Computed values

| crystal | space group | system | functional | remark | result |
|---|---|---|---|---|---|
| hydroxylated (-111) surface of monoclinic HfO2 with 2.3 terminal OH/nm² and 2.3 bridging OH/nm² | - | band of the C-C stretch of CH3 bonded to C (mixed with the C-C stretch of CH2 bonded to C and Si; one mode per cell) at the reacting site after the step O-H* + Si(nPr)Cl3 → O-Si(nPr)Cl2* + HCl, 1.3 nm² surface cell | rev-vdW-DF2 | such values missed their lab check in r2SCAN+rVV10; the product may have lower forms | wave number (harmonic) 1022 cm^-1 |
| theta-alumina | - | H_i, charge +1, Cs symmetry, local vibrational mode: the highest of 2, mainly a stretch of O-H | RPBE at r2SCAN's lattice | - | wave number within the harmonic approximation 3483 cm^-1 |
| ZrSiO4 | I41/amd | La on Zr's site next to P on Si's site, charge 0, C2v symmetry, local vibrational mode: the only one | r²SCAN | its lab check passed, but had no case like this; may lie within the host's longitudinal optical band | wave number within the harmonic approximation 1130 cm^-1 |
| α-cristobalite SiO2(101) with 4.9 single silanols per nm² | - | band of the O-H stretch of weakly hydrogen-bonded OH bonded to Si (one mode per cell) at the reacting site after the step O-H* + Ru(EtCp)(dmpd) → O-Ru(dmpd)* + EtCpH (dmpd = 2,4-dimethylpentadienyl), 1.6 nm² cell | rev-vdW-DF2 | such values missed their lab check in r2SCAN+rVV10; the product may have lower forms | wave number (harmonic) 3240 cm^-1 |
| CuAu-type In0.5Ga0.5As | - | (H_i–Be_Ga) defect complex, In and Ga in alternate (001) planes (the real alloy is mostly random), charge 0, Cs symmetry, local vibrational mode: the 2nd highest of 6 | r²SCAN | the cell may be too small | wave number within the harmonic approximation 524 cm^-1; ω_harm (64-site cell, 1 k-point) 532 cm^-1; harmonic wavenumber with deuterium substituted for the hydrogen atom of the defect 522 cm^-1 |
| clean Ru(0001) surface | - | band of the C-C stretch of CH bonded to two C and Ru (mixed with the bend of CH bonded to two C and Ru; the 3rd highest in wavenumber of 3 such; one mode per cell) at the reacting site before the step C5H5* → C5H4* + H* (earlier: Cp is adsorbed alone), 1.0 nm² surface cell | GGA-PBEsol | such values missed their lab check in r2SCAN+rVV10 | wave number (harmonic) 918 cm^-1 |
| (0001) surface of β-Si3N4 bearing 6.0 NH2 and 6.0 NH per square nanometer | - | band of the Si-N stretch of NH2 bonded to Si (2 modes per cell) at the reacting site after the step N-H* + Si(nPr)Cl3 → N-Si(nPr)Cl2* + HCl, 1.5 nm² surface cell | GGA-PBEsol | such values missed their lab check in r2SCAN+rVV10; the product may have lower forms | intensity-weighted band center in the harmonic approximation 829 cm^-1 |
| bare W(110) | - | band of the antisymmetric deformation of CH3 bonded to Si (2 modes per cell) at the reacting site after the step SiMe3(NMe2) → SiMe3* + NMe2*, 1.1 nm² cell | r2SCAN+rVV10 | such values missed their lab check in r2SCAN+rVV10; the product may have lower forms | intensity-weighted band center in the harmonic approximation 1433 cm^-1; harmonic wavenumber ν̃ of the deuterated analogue (D instead of H) 1036 cm^-1 |
| H/Si(001)-(2×1) (fully covered apart from the reacting sites) | - | band of the Si-H stretch of SiH3 bonded to C (2 modes per cell) at the reacting site after the step Si2H6(g) → SiH3* + SiH3* (at the two atoms of one dimer (bare Si and bare C)), 2.4 nm² surface cell | rev-vdW-DF2 | the product may have lower forms | intensity-weighted band center in the harmonic approximation 2129 cm^-1 |
| wurtzite GaN | P63mc | In on Ga's site next to interstitial F, charge -1, Cs symmetry, local vibrational mode: the highest of 7 found about its light atoms, mostly of atoms other than the defect's F | HSE06 at r2SCAN's lattice | further local modes may be missing | wave number within the harmonic approximation 831 cm^-1 |
| zinc-blende InP | F-43m | Mg on In's site next to P on In's site, charge 0, C1 symmetry, local vibrational mode: the 12th highest of 12 found about its light atoms, in a phonon gap | r²SCAN | its lab check passed, but had no case like this; further local modes may be missing | wave number within the harmonic approximation 187 cm^-1 |
| Ge(100)-(2×1), with one OH and one H on each dimer, and every OH on the same side of the row | - | band of the C-C stretch of CH3 bonded to C (mixed with the rock of CH3 bonded to C; the 3rd highest in wavenumber of 3 such; one mode per cell) at the reacting site after the step O-H* + Hf(NEtMe)4 → O-Hf(NEtMe)3* + HNEtMe, 1.3 nm² cell | rev-vdW-DF2 | the product may have lower forms | wave number (harmonic) 880 cm^-1 |
| aluminum nitride | - | (N_i–Ge_Al) defect complex, charge -2, Cs symmetry, local vibrational mode: the 2nd highest of 2 | HSE06 at r2SCAN's lattice | may lie within the host's longitudinal optical band | wave number within the harmonic approximation 954 cm^-1 |
| bare Ir(111) | - | band of the Ir-H stretch of IrH bonded to 9 Ir (one mode per cell) at the reacting site before the step Me* + H* → CH4 (earlier: CH4 dissociates at a bond to H), 1.0 nm² cell | rev-vdW-DF2 | such values missed their lab check in r2SCAN+rVV10 | wave number (harmonic) 2137 cm^-1 |
| ZnTe | F-43m | Al on Zn's site next to P on Te's site, charge 0, C3v symmetry, local vibrational mode: the 6th highest of 6 found about its light atoms, mostly of atoms other than the defect's P and Al, degenerate, in a phonon gap | r²SCAN | its lab check passed, but had no case like this; the defect has a further local mode, which wasn't calculated; further local modes may be missing | wave number within the harmonic approximation 148 cm^-1 |
| 4H-silicon carbide | - | S_Si, 4H polytype, charge 0, Cs symmetry, local vibrational mode: the highest of 4 found about its light atoms, mostly of atoms other than the defect's S, in a phonon gap | r²SCAN | its lab check passed, but had no case like this | wave number within the harmonic approximation 720 cm^-1; harmonic frequency with ³⁴S substituted for the defect's ³²S 719 cm^-1 |
| 2H-molybdenum disulfide | - | (C_S–C_S) defect complex, 2H polytype, at the measured lattice, charge -2, D3h symmetry, local vibrational mode: the 2nd highest of 4, shared by the defect's C and C, 2-fold degenerate | GGA-PBEsol | - | wave number within the harmonic approximation 685 cm^-1 |
| uncovered GaAs(110) | - | band of the antisymmetric C-H stretch of CH3 bonded to Si (6 modes per cell) at the reacting site after the step SiMe3(NMe2) → SiMe3* + NMe2*, 1.4 nm² surface cell | rev-vdW-DF2 | the product may have lower forms | intensity-weighted band center in the harmonic approximation 3002 cm^-1 |
| cubic boron arsenide | - | H_i, charge +1, Cs symmetry, local vibrational mode: the highest of 3, an asymmetric B-H-As stretch | PBEsol at r2SCAN's lattice | rough, as the stretch pulls hard on its neighbours | ω_harm (64-site cell, 1 k-point) 2176 cm^-1 |
| OH-terminated amorphous InGaZnO4 (6.9 OH nm⁻²) | - | band of the twist of SiH2 bonded to N and O (one mode per cell) at the reacting site before the step O-SiH2(NEt2)* + H2O → O-SiH2(OH)* + HNEt2 (earlier: SiH2(NEt2)2 binds at O-H and loses NEt2 as HNEt2), 1.2 nm² surface cell | GGA-PBEsol | such values missed their lab check in r2SCAN+rVV10; one small patch, and a learned potential made the glass | wave number (harmonic) 797 cm^-1 |
| clean Mo(110) surface | - | band of the rock of CH3 bonded to Al (mixed with the rock of CH3 bonded to Al and Mo; the higher in wavenumber of 2 such; one mode per cell) at the reacting site after the step AlMe3 → AlMe2* + Me*, 1.1 nm² surface cell | r2SCAN+rVV10 | such values missed their lab check in r2SCAN+rVV10; the product may have lower forms | wave number (harmonic) 683 cm^-1; harmonic wavenumber ν̃ of the deuterated analogue (D instead of H) 535 cm^-1 |
| zinc oxide | - | (Cu_Zn–Al_Zn) defect complex, charge 0, C1 symmetry, local vibrational mode: the 5th highest of 7, in a phonon gap | r²SCAN | its lab check passed, but had no case like this; the structure may be metastable in r2SCAN | wave number within the harmonic approximation 347 cm^-1 |
| aluminum arsenide | - | (V_As–Be_Al) defect complex, charge 0, C3v symmetry, local vibrational mode: the 2nd highest of 2, in a phonon gap | PBEsol at r2SCAN's lattice | its lab check passed, but had no case like this | ω_harm (64-site cell, 1 k-point) 251 cm^-1 |
| magnesium oxide | - | (V_Mg–B_Mg) defect complex, charge -1, Cs symmetry, local vibrational mode: the 3rd highest of 4, mainly a stretch of O-B | r²SCAN | its lab check passed, but had no case like this | wave number within the harmonic approximation 828 cm^-1; ω_harm (defect B: ¹¹B → ¹⁰B) 832 cm^-1 |